First-principles data

TbMn4Al8 (#139) / r2SCAN meta-GGA (remark: With all its spins parallel, the crystal lies 21 meV per spin above this order in r2SCAN, which is far less than in the model. So its spins don't follow the model, and none of these values can be relied on) / T_N (without 4f moments) 695 K / min. magnon speed 52 km s⁻¹
TbCo2Ge2 (#139) / r2SCAN meta-GGA / T_N (without 4f moments) 127 K / mean-field transition temperature T_MF without 4f moments 183 K / Curie-Weiss temperature Θ_CW (4f moments not included) -258 K / energy span of the magnon dispersion 224 meV / maximum magnon velocity 96 km s⁻¹ / min. magnon speed 34 km s⁻¹